First-principles data

| Crystal | Space group | System | Theory | Remark | Result | measured |
|---|---|---|---|---|---|---|
| NiPtP6 | C2/m | (10-1) surface | r2SCAN | - | surface energy 0.82 J/m² | - |
| Ba23Sr6NiO30 | P1 | - | PBE0 | - | volume 20.2 Å³ per atom | - |
| CaMg7B16 | P6/mmm | - | r2SCAN | - | net magnetic moment 0.00 μB per atom | - |
| Co3GeAs2 | Pnma | (011) facet | r2SCAN | on (011), next to Co | barrier to splitting adsorbed H2 in r2SCAN 0.09 eV; transition-state energy for splitting H2 in r2SCAN -0.20 eV; energy of H2's fragments side by side in r2SCAN -0.31 eV | - |
| Ho3TaO7 | P1 | - | r2SCAN | - | bulk modulus 175 GPa | - |
| Ti2Mo2ZnC3 | P63/mmc | - | r2SCAN | - | formation energy -0.57 eV per atom | - |
| HgZnSe2 | I-42d | - | r²SCAN+rVV10 | - | bulk modulus 60 GPa | - |
| Y3SbO7 | Cmcm | - | r2SCAN | - | net magnetic moment 0.00 μB per atom | - |
| Na5TlO4 | Pbca | - | r2SCAN | - | formation energy -1.34 eV per atom | - |
| Zr2W3Os | R-3m | (10-17) facet | r2SCAN | - | surface energy 3.11 J/m² | - |
| BeS | Cc | - | r2SCAN | - | formation energy -1.15 eV per atom | BeS (zincblende, F-43m): formation enthalpy = -56 kcal/mol, or -1.21 eV/atom (298.15 K, solution calorimetry) |
| BaCuO2 | P42/mmc | - | r²SCAN+U | - | computed least direct gap 0.96 eV | - |
| SrErPt4 | F-43m | (100) facet | r2SCAN | - | surface energy 1.14 J/m² | - |
| ZrAu3 | Pmmn | - | r2SCAN | - | shear modulus 48 GPa; Young's modulus 130 GPa | - |
| CsSc4Zr3N8 | P-6m2 | (0001) surface | r²SCAN+rVV10 | - | work function 1.79 eV | - |
| Pb(CO3)2 | P21/c | - | r2SCAN | - | computed band gap 2.24 eV | - |